First-principles data

- 4H-carborundum (P6_3mc, No. 186), H-Si pair (H_i–Si_C), 4H polytype, charge +1, Cs symmetry, atom: the defect's H, with 3 Si as neighbours: r2SCAN single-atom spring constant k_max along the stiffest direction with all other atoms clamped 17.1 eV/Å², on-site IFC (intermediate axis, other atoms fixed) 3.48 eV/Å², on-site IFC (softest axis, other atoms fixed) 1.60 eV/Å², E_ZP(H) − E_ZP(D) in the harmonic approximation 67 meV
- diamond cubic Si (Fd-3m), As on Si's site next to interstitial N, charge 0, Cs symmetry, atom: the defect's N, with 3 Si as neighbours: r2SCAN single-atom spring constant k_max along the stiffest direction with all other atoms clamped 42.7 eV/Å², on-site IFC (intermediate axis, other atoms fixed) 15.7 eV/Å², on-site IFC (softest axis, other atoms fixed) 3.15 eV/Å²
- zinc-blende GaAs (F-43m), B on As's site, charge 0, C3v symmetry, atom: the defect's B, with 3 Ga as neighbours: r2SCAN single-atom spring constant k_max along the stiffest direction with all other atoms clamped 14.0 eV/Å², on-site IFC (intermediate axis, other atoms fixed) 14.0 eV/Å², on-site IFC (softest axis, other atoms fixed) 3.96 eV/Å²
- β-trisilicon tetranitride (P6_3/m, No. 176), H interstitial (H_i), charge +1, C3 symmetry, atom: the defect's H, with 1 N as neighbours: r2SCAN single-atom spring constant k_max along the stiffest direction with all other atoms clamped 20.4 eV/Å², on-site IFC (intermediate axis, other atoms fixed) 6.78 eV/Å², on-site IFC (softest axis, other atoms fixed) 6.74 eV/Å², E_ZP(H) − E_ZP(D) in the harmonic approximation 90 meV
- monoclinic zirconium(IV) oxide, Mg-C pair (Mg_Zr–C_O), charge +4, at a 3-fold site of O, C1 symmetry, atom: the defect's C, with 3 O, 1 Mg and 2 Zr as neighbours: r2SCAN single-atom spring constant k_max along the stiffest direction with all other atoms clamped 85.3 eV/Å², on-site IFC (intermediate axis, other atoms fixed) 67.8 eV/Å², on-site IFC (softest axis, other atoms fixed) 22.6 eV/Å²
- alpha-Al2O3 (R-3c), C on O's site next to Mg on Al's site, charge +1, C1 symmetry, atom: the defect's Mg, with 5 O and 1 C as neighbours: r2SCAN single-atom spring constant k_max along the stiffest direction with all other atoms clamped 26.1 eV/Å², on-site IFC (intermediate axis, other atoms fixed) 13.1 eV/Å², on-site IFC (softest axis, other atoms fixed) 12.0 eV/Å²
- monoclinic HfO2 (P21/c), P on Hf's site, charge -1, C1 symmetry, atom: the defect's P, with 3 O as neighbours: r2SCAN single-atom spring constant k_max along the stiffest direction with all other atoms clamped 30.6 eV/Å², on-site IFC (intermediate axis, other atoms fixed) 27.6 eV/Å², on-site IFC (softest axis, other atoms fixed) 22.0 eV/Å²
- β-gallium sesquioxide, N-N pair (N_O–N_O), charge 0, at a 3-fold site of O, C2h symmetry, atom: one of the defect's two N, with 1 N and 3 Ga as neighbours: r2SCAN single-atom spring constant k_max along the stiffest direction with all other atoms clamped 23.0 eV/Å², on-site IFC (intermediate axis, other atoms fixed) 22.8 eV/Å², on-site IFC (softest axis, other atoms fixed) 20.1 eV/Å²
- low quartz (silicon(IV) oxide), H interstitial (H_i), charge -1, C1 symmetry, atom: the defect's H, with 1 Si as neighbours: r2SCAN single-atom spring constant k_max along the stiffest direction with all other atoms clamped 15.1 eV/Å², on-site IFC (intermediate axis, other atoms fixed) 5.67 eV/Å², on-site IFC (softest axis, other atoms fixed) 3.71 eV/Å², E_ZP(H) − E_ZP(D) in the harmonic approximation 76 meV
- HfSiO4 (I41/amd), vacancy of Hf next to interstitial H, charge -1, C1 symmetry, atom: the defect's O, with 1 O, 1 Si and 1 Hf as neighbours: r2SCAN (remark: further local modes may be missing) single-atom spring constant k_max along the stiffest direction with all other atoms clamped 28.3 eV/Å², on-site IFC (intermediate axis, other atoms fixed) 21.9 eV/Å², on-site IFC (softest axis, other atoms fixed) 6.14 eV/Å²
- germanium, substitutional N impurity (N_Ge), at the measured lattice, charge 0, Td symmetry, atom: the defect's N, with 4 Ge as neighbours: r2SCAN (remark: the cell may be too small; may depend on the cell's size and k-points) single-atom spring constant k_max along the stiffest direction with all other atoms clamped 6.03 eV/Å², on-site IFC (intermediate axis, other atoms fixed) 6.00 eV/Å², on-site IFC (softest axis, other atoms fixed) 5.97 eV/Å²